| compound | case | functional | remark | ZPE(TS) − ZPE(initial state), H isotope [eV] | zero-point correction to the forward migration or reaction barrier for ²H [eV] | ΔE_ZPE,rev (H) [eV] | zero-point contribution to the barrier of the back reaction with deuterium [eV] | zero-point energy contribution to ΔE of reaction, with hydrogen [eV] | ΔE_ZPE (reaction, D) [eV] |
|---|---|---|---|---|---|---|---|---|---|
| Si dangling bond back-bonded to two Si and one O near the HfSiO4/Si(001) interface | 0.6 Å into the Si from interface 2, the lower (001) face of Si against HfSiO4, total charge 0, reaction: Si-H → H in one of that atom's back bonds | DFT (r2SCAN) | one path at one site in one model; only H's modes are counted, with one too many at the saddle; the same calculation in HSE06 missed its lab check | -0.049 | -0.035 | -0.028 | -0.020 | -0.021 | -0.015 |
| dangling bond on an N atom bonded to two Ga and one Al, near Si3N4/polar-Al0.25Ga0.75N interfaces | 0.9 Å into the Al0.25Ga0.75N from interface 2, the N face, (000-1), of Al0.25Ga0.75N against Si3N4, total charge 0, reaction: N-H + H′2 → N-H′ + HH′ | DFT (r2SCAN) | one path at one site in one model; only H's modes are counted; not checked against measurements | -0.083 | -0.059 | -0.084 | -0.059 | 0.001 | 0.001 |
| oxygen vacancy near the a-Al2O3/a-SiO2 interface | 2.1 Å into the amorphous Al2O3 from interface 1, total charge 0, reaction: the O vacancy + H2 → 2 H on its cations | DFT (r2SCAN) | one path at one site in one model; the top is that of another move than the named bonds'; a lower spin state wasn't relaxed; only H's modes are counted, with one too many at the saddle; not checked against measurements | 0.003 | 0.002 | -0.034 | -0.024 | 0.037 | 0.026 |
| oxygen vacancy near the a-La2O3/a-HfO2 interface | 2.3 Å into the amorphous HfO2 from interface 1, total charge +1, reaction: H in the O vacancy → the vacancy + H on a nearby anion | DFT (r2SCAN) | one path at one site in one model; only H's modes are counted, with one too many at the saddle; not checked against measurements | 0.062 | 0.044 | -0.026 | -0.019 | 0.089 | 0.063 |
| O vacancy close to the Si(110)/SiO2 interface | 5.0 Å into the amorphous SiO2 from interface 1, total charge 0, reaction: Si-Si + a free H atom → Si• + H-Si, or a bridge of H | DFT (r2SCAN) | one path at one site in one model; only H's modes are counted, with one too many at the saddle; not checked against measurements | 0.112 | 0.079 | -0.078 | -0.055 | 0.191 | 0.135 |